Calculated properties

According to LDA, orthorhombic AlZrB4 [Pmmm, orthorhombic] (-1% biaxial strain in the (001) plane) has a volume of 8.9 Å³/atom.
According to r2SCAN, trigonal Sn2Si4C5Ge [P3m1, trigonal] (+2% biaxial strain in the (0001) plane) (remark: doubtful) has a density of states within about 0.4 eV of the Fermi level of 0.155 states/eV per atom.